DFT results

We ran Tersoff (force field) on Ge in P43212 (+0.75% uniaxial strain along [110]) and found that its energy relative to the unstrained cell is 0.253 meV/atom and its uniaxial stress, positive in tension is 0.487 GPa. When MnSe in R-3m ((0001)-plane biaxial strain: +2%) is calculated with hybrid DFT (HSE06) (remark: doubtful: it includes the strain energy of another functional's geometry), the energy relative to the unstrained cell is -0.579 meV/atom.